DFT results

Ag4Sr2TeS3 (No. 38) by DFT (r2SCAN) => mh* (harmonic average over directions) 0.728 mₑ